[ωB97M-V with measured sublimation enthalpies and rev-vdW-DF2's formation energy of the solid] reaction 1/2 [ScCl3]2(g) + 5/2 SiH3CH3(g) → ScSi(s) + 3/2 SiCl2(g) + 5/2 H2(g) + 5/2 CH4(g) (remark: this method missed its lab check): ΔH_rxn(298 K) = 2.55 eV
[r²SCAN-D4/SMD//B3LYP-D4] aqueous cleavage of the Si-Cl bond of Si(SiH3)3-Cl (a cluster model of silicon after a halogen's etch) by water (helped by F⁻), direct reaction in 1 M etchant without forming an adduct, 3 extra explicit solvent waters (remark: this method missed its lab check; another of the molecules may react from a side branch more easily; rough, as its top isn't a saddle): effective activation Gibbs energy at 25 °C (maximum rise above the lowest preceding minimum, reactants included) = 38.0 kJ/mol, log₁₀(k_TST/s⁻¹) per bond (25 °C, [etchant] = 1 M) = 6.1
[DFT-LDA] anatase-phase TiO2 in which carbon replaces 1 of the titanium atoms in 16 formula units, stress-free, space group P1, the ideal anatase cell's axes a ≤ b (remark: not checked against measurements; includes local shifts around the defects): average a-axis polar displacement of titanium atoms = 0.008 Å, mean polar displacement Δ_Ti along b = 0.010 Å, average polar displacement of Ti along c = 0.014 Å
[HSE06 hybrid DFT] Sn on B's site beside O on N's site in free-standing monolayer h-BN (remark: the conduction band edge is a weakly bound state; such values missed their lab check): charge-state transition level (0/+) under the CBM = 6.06 eV, charge-state transition level (-/0) under the CBM = 0.52 eV
[r²SCAN+rVV10] fluorinated monoclinic ZrO2(-111), with 18.0 F per nm², ligand transfer F* + SnCl4 → Cl* + SnFCl3, which hands Cl to a top Zr atom (originally bonded to 5 F and 3 O), 1.33 nm² cell (remark: this method missed its lab check on barriers; a higher saddle may lie on the way; a more strongly bound state lies off this path; the ligand ends on another atom; the saddle may be that of another motion; the starting site has a lower form; the surface is metastable, as it has a lower form): overall activation energy with desorption included, taken as the largest climb from any state to a later one = 1.21 eV
[PBEsol ΔSCF on r²SCAN+rVV10 geometries] clean Ir(111) surface, C atom (bonded to 3 H and Si; one of 3 alike) of intact adsorbed SiMe3(OH), at a coverage of 0.98/nm² (remark: not checked against measurements): core-level C 1s binding-energy shift (relative to C bonded to 3 H and Si in gaseous SiMe3(OH), after adding the adsorbate-free surface's work function) = -0.55 eV
[r²SCAN+rVV10] Nb3 adsorbed on single-layer 1T-PtSe2, putative global minimum, unreacted with the surface (remark: this method missed its lab check; an atom lies within the surface; includes the cost of undoing the adatoms' reaction with the surface; includes a reaction with the surface; rests on an intact structure that is metastable against reacting with the surface): binding energy per atom relative to isolated adatoms (positive = bound) = -1.63 eV
[LAK on r²SCAN geometries] AlP:Se (F-43m, N_Se = 3.8×10²⁰ cm⁻³, 1.56% of P sites), neutral dopants in a periodic supercell, undoped r2SCAN lattice parameters, without SOC (remark: not checked against measurements): Fermi energy measured from the bottom of the conduction band in the dopant-free host with as many added electrons and a uniform neutralizing background = 0.214 eV